DFT results

We ran ωB97M-V/SMD//B3LYP-D4 with 12 explicit outer waters on [Cu(NH3)5(H2O)]³⁺(aq) (octahedral, S = 1) and found that its Σq_IAO(outer H2O) is 0.46 e.